[LDA] C5FeO5 (C2/c, No. 15), -2% isotropic strain within the (001) plane (remark: doubtful): hole conductivity effective mass (directional harmonic mean) = 6.088 m₀
[mBEEF] Co2W5CrMo4 (C2/m, No. 12): electronic density of states near the Fermi level (within about 0.4 eV) = 1.171 states/eV per atom